PBEsol (partly with r2SCAN force constants) + T-matrix and Boltzmann transport run on 4H-CSi (P6_3mc, no. 186), Ge-on-C substitution (GeC), 4H polytype, hexagonal carbon site, q = +2, 2 unpaired spins, without phonon-carrier scattering, defect density 1e20 cm⁻³, orientation-averaged (remark: the same calculation in r2SCAN missed its lab check on dopants that give free carriers; the defect's scattering is probably a little low; leaves out scattering by the defect's spin or reorientation; rough, as its electronic state depends on the k-points; the force constants are rough; sensitive to a small gap between the defect's levels) finished: relative decrease in lattice thermal conductivity κL at 300 K = 79 %, defect-induced thermal resistivity at 300 K = 8.8 m K/kW